- the reactant complex of the gas-phase protolysis NbF5 + CH3OH → Nb(CH3O)F4 + HF, singlet: ωB97X-D3(BJ) entropy at 298 K and 1 bar relative to the separated reactants -145.0 J/(mol K), total Hirshfeld charge on the first reactant's atoms -0.23 e